Calculated properties

Calculations on the monoclinic FMoNaO₃(010) surface (space group P2₁/m, #11) (3.7 Å thin film) with MS2 yield an ionization potential of 8.19 eV. Calculations on the monoclinic Cd₂Se₂Te₃Zn₃(010) surface (space group Cm, #8) (8.6 Å thin film) with r2SCAN+D3(BJ) yield an ionization potential of 5.68 eV. With r2SCAN+D3(BJ), we obtain for a 2D slab of monoclinic Se₂Te (space group C2/m, #12) (thickness of 3 layers) an ionization potential of 4.99 eV. With HSEsol, we obtain for the monoclinic CuLi₅O₄(100) surface (space group C2/m, #12) (6.7 Å thin film) an ionization potential of 6.57 eV. Calculations on the orthorhombic Cl₂LiO₄Sb₃(110) surface (space group Amm2, #38) (3.7 Å thin film) with PBEsol+D3 yield an ionization potential of 5.42 eV. With rVV10, we obtain for a 2D slab of monoclinic O₄ScTa (space group P2/m, #10) (1 ML) an ionization potential of 8.10 eV. Calculations on a neutral Cl vacancy defect in a sheet of AsClSe (36-site supercell) with HSE (remark: doubtful) yield an ionization potential of 4.83 eV. Calculations on the (001) surface of Sn3Se4 (space group C2/m) (6.2 Å film) with HSE yield an ionization potential of 5.39 eV. Calculations on the (110) surface of Ba2AuP (space group Fm-3m) (11.0 Å film) with GGA-PBEsol yield an ionization potential of 2.89 eV. With HSE06+D3, we obtain for a sheet of P2S3 (space group Pmn21) (1 layer) an ionization potential of 6.78 eV. Calculations on the t-HfO₂(101) surface (5.8 Å thin film) with DFT-LDA yield an ionization potential of 6.85 eV. With GGA-PBEsol, we obtain for the tetragonal AlAs₂In₂Sb(100) surface (space group I4̄m2, #119) (4.3 Å thin film) an ionization potential of 4.82 eV.